crystal & symmetry & system & functional & atomic volume [Å³ per atom] \\
\hline
MoWSb$_{2}$ & P$\bar{6}$m2, hexagonal & +1.6% biaxial strain parallel to (10$\bar{1}$0) & DFT (PBE) & 20.3 \\